Calculated properties

Within time-dependent LDA, Fe₅SiB₂ (I4/mcm) is found to have an energy of the dominant peak in the electron energy-loss spectrum from time-dependent DFT of 24.5 eV.
Within time-dependent r²SCAN, the thulium iridium boride Tm₂Ir₉B₆ (P6/mmm) is found to have an energy of the dominant peak in the electron energy-loss spectrum from time-dependent DFT of 24.7 eV.
Within time-dependent r²SCAN, FeRhS4 (P21/c) is found to have an energy of the dominant peak in the electron energy-loss spectrum from time-dependent DFT of 24.9 eV.
the calcium rhodium iridium oxide Ca₂RhIrO₆ (C2/m) was studied in time-dependent r²SCAN, where its energy of the dominant peak in the electron energy-loss spectrum from time-dependent DFT equals 37.1 eV.
Within time-dependent r²SCAN, the cobalt ruthenium sulfide CoRuS₄ (P2₁/c) is found to have an energy of the dominant peak in the electron energy-loss spectrum from time-dependent DFT of 24.6 eV.
Within time-dependent r²SCAN, the barium iron iridium oxide Ba₄FeIrO₈ (Cmmm) is found to have an energy of the dominant peak in the electron energy-loss spectrum from time-dependent DFT of 28.1 eV.
hexagonal dicobalt germanide (P6₃/mmc) was studied in time-dependent r²SCAN, where its energy of the dominant peak in the electron energy-loss spectrum from time-dependent DFT equals 22.2 eV.
Within time-dependent r²SCAN, the vanadium molybdenum oxide VMo₂O₆ (P4₂/mnm) is found to have an energy of the dominant peak in the electron energy-loss spectrum from time-dependent DFT of 28.0 eV.
silicon was studied in time-dependent r²SCAN, where its energy of the dominant peak in the electron energy-loss spectrum from time-dependent DFT equals 16.9 eV.
Within time-dependent r²SCAN, TiRhAl5 (P4/mmm) is found to have an energy of the dominant peak in the electron energy-loss spectrum from time-dependent DFT of 17.0 eV.
Within time-dependent r²SCAN, Ag₂FeSiS₄ (Pmn2₁) is found to have an energy of the dominant peak in the electron energy-loss spectrum from time-dependent DFT of 19.2 eV.
the lithium copper aluminum sulfide LiCuAl₂S₄ (I4̄) was studied in time-dependent r²SCAN, where its energy of the dominant peak in the electron energy-loss spectrum from time-dependent DFT equals 18.7 eV.
Within time-dependent r²SCAN, ScIr2B2 (Fddd) is found to have an energy of the dominant peak in the electron energy-loss spectrum from time-dependent DFT of 23.5 eV.
Within time-dependent r²SCAN, CdZnSi₂P₄ (I4̄) is found to have an energy of the dominant peak in the electron energy-loss spectrum from time-dependent DFT of 17.4 eV.
the manganese carbide Mn₇C₃ (Pnma) was studied in time-dependent r²SCAN, where its energy of the dominant peak in the electron energy-loss spectrum from time-dependent DFT equals 25.3 eV.
Within time-dependent r²SCAN, Cs3Au4 (Immm) is found to have an energy of the dominant peak in the electron energy-loss spectrum from time-dependent DFT of 23.3 eV.
Within time-dependent r²SCAN, Rh (Fm-3m) is found to have an energy of the dominant peak in the electron energy-loss spectrum from time-dependent DFT of 33.8 eV.
Cu₂FeGeSe₄ (Pmn2₁) was studied in time-dependent r²SCAN, where its energy of the dominant peak in the electron energy-loss spectrum from time-dependent DFT equals 17.9 eV.
Within time-dependent r²SCAN, Hf3SnC (Cmcm) is found to have an energy of the dominant peak in the electron energy-loss spectrum from time-dependent DFT of 18.4 eV.
Within time-dependent r²SCAN, Ga2TcCl6 (Fm-3m) is found to have an energy of the dominant peak in the electron energy-loss spectrum from time-dependent DFT of 22.2 eV.
Sc2In (P63/mmc) was studied in time-dependent r²SCAN, where its energy of the dominant peak in the electron energy-loss spectrum from time-dependent DFT equals 13.3 eV.
Within time-dependent r²SCAN, B2 YMg is found to have an energy of the dominant peak in the electron energy-loss spectrum from time-dependent DFT of 11.7 eV.
cubic Laves phase GdAl₂ was studied in time-dependent r²SCAN, where its energy of the dominant peak in the electron energy-loss spectrum from time-dependent DFT equals 14.8 eV.
Within time-dependent r²SCAN, HoCrO3 (Pnma) is found to have an energy of the dominant peak in the electron energy-loss spectrum from time-dependent DFT of 37.1 eV.